Simulation summary

Hf4PtS8Se2 in Cm by PBE+D3(BJ) → mean layer spacing 5.843 Å